DFT results

Compound  Symmetry  Method  Remark  Enthalpy of mixing ΔH<sub>mix</sub> from the P-3m1 end members Mg<sub>2</sub>B and Mg<sub>2</sub>C [meV atom⁻¹]
Mg4BC  P3m1  DFT-r2SCAN  doubtful: the cell and its end members may not have kept one structure  -177.1